Computed values

At the GGA-PBEsol level, a Cd-on-Ag substitution in AgF (P6<sub>3</sub>/mmc) (1 in 18) shows a near-Fermi-level density of states (DOS, window half-width ≈ 0.4 eV) of 0.046 states/eV per atom. According to HISS, Li<sub>2</sub>PtH<sub>6</sub> (111) (Fm-3m) (11.4 Å film) has an ionization energy of 7.27 eV. At the AM05 level, the (010) surface of MgInBr3 (Pnma) (3.9 Å film) shows an electron affinity (EA) of 2.31 eV. At the r2SCAN meta-GGA level, a (100) film of BaMgIn<sub>3</sub> (about 7 Å thick, with Al for the outermost In) shows a near-Fermi-level density of states (DOS, window half-width ≈ 0.2 eV) of 0.647 states/eV per atom. According to GGA-PBEsol, a neutral Mg monovacancy (site 3 of 3) in Mg<sub>3</sub>MoO<sub>6</sub> (R3) (70-atom cell) has a mean outward relaxation of the nearest neighbours around the defect of 0.111 Å and a largest displacement of a host atom of 0.289 Å. According to GGA-PBEsol, an Er-on-Ca substitution in pyrochlore Ca<sub>2</sub>Ta<sub>2</sub>O<sub>7</sub> (1 in 8) (remark: doubtful) has a net spin magnetisation per cell of 2.264 Bohr magnetons and a highest spin moment of any atom of 2.505 Bohr magnetons. According to r2SCAN meta-GGA, a vanadium-on-Zn substitution in Cd<sub>2</sub>HgZnTe<sub>4</sub> (Amm2) (1 in 4) has a ΔE<sub>sub</sub> of 0.68 eV. At the HSE06 hybrid DFT level, a Br-on-S substitution (site 3 of 4) in ZrVS<sub>4</sub> (Pc) (1 in 16) shows a net spin magnetisation per cell of 5 Bohr magnetons and a highest spin moment of any atom of 1.699 Bohr magnetons. At the HSE06 hybrid DFT level, neutral antisite Ga on the Sb sublattice (site 2 of 6) in In<sub>7</sub>GaSb<sub>8</sub> (Pmm2) (32-atom cell, from the pure elements) (remark: doubtful: it includes the strain energy of another functional's geometry) shows a ΔE<sub>f</sub> of 1.76 eV. According to r2SCAN+SOC, Ta<sub>2</sub>NbMo<sub>3</sub> (110) (P4/mmm) (9.0 Å film) (remark: doubtful: it includes the strain energy of another functional's geometry) has a surface energy γ of 2.83 J/m^2. When undoped CdS (sphalerite, F-43m) is measured, the band gap is 2.42 eV (298 K). At the N12 level, Pb substituting for Cd in zinc-blende CdS (F-43m) (1 in 16) shows a calculated widest band gap in the vicinity of the Fermi level of 1.147 eV and a calculated HOMO-LUMO energy gap ΔE<sub>HL</sub> of 1.147 eV. According to r2SCAN meta-GGA, ZrTi<sub>3</sub>V<sub>2</sub>Si<sub>6</sub> (Pm) has a near-Fermi-level density of states (DOS, window half-width ≈ 0.4 eV) of 0.609 states/eV per atom.